{"formula": "Sr3Ag4Si4", "sg": "Immm", "xc": "DFT (r2SCAN)", "Im ε_inter at ħω = 0.5 eV": 42, "Im ε_inter at ħω = 0.75 eV": 35, "Im ε_inter at ħω = 1 eV": 17, "Im ε_inter at ħω = 1.25 eV": 14, "Im ε_inter at ħω = 1.5 eV": 9.8, "Im ε_inter at ħω = 2 eV": 8.2}
{"formula": "Ga5Pd2Sc5", "sg": "#71", "xc": "DFT (r2SCAN)", "Im ε_inter at ħω = 3 eV": 11, "Im ε_inter at ħω = 5 eV": 10}
{"formula": "PtDyAs", "sg": "#194", "xc": "DFT (r2SCAN)", "Im ε_inter at ħω = 0.5 eV": 9.0, "Im ε_inter at ħω = 0.75 eV": 37, "Im ε_inter at ħω = 1 eV": 23, "Im ε_inter at ħω = 1.25 eV": 18, "Im ε_inter at ħω = 1.5 eV": 21, "Im ε_inter at ħω = 2 eV": 14}
{"formula": "AlIn2Ca4", "sg": "#166", "xc": "DFT (r2SCAN)", "Im ε_inter at ħω = 3 eV": 6.8, "Im ε_inter at ħω = 5 eV": 3.5}